Computed values

LAK on r2SCAN geometries run on In-Ga-Zn oxide (amorphous, 3:1:1 metal atomic ratio), Zn atom (bonded to 4 O; 2.78 Å from the defect) at interstitial H (charge -1; as a hydroxyl; nearest metals In at 2.5 Å, In at 2.6 Å, In at 2.7 Å, Zn at 2.8 Å and In at 2.8 Å) (remark: such values missed their lab check; a learned potential made the glass; metals trap two of the electrons, and in HSE06 such forms are almost never as stable as charge +1; includes a lasting rearrangement of the glass) finished: quadrupole coupling C_Q of ⁶⁷Zn = 31.2 MHz
rev-vdW-DF2//r2SCAN+rVV10 run on surface formed by adsorbing HCl on bare AlN(101̄0) at an areal density of 9.7 nm⁻², A = 0.93 nm² per surface cell (remark: a rebuilt layer, which a real surface needn't reach) finished: shift of the vacuum level from the unmodified surface (against the potential deep in the slab) = 2.47 eV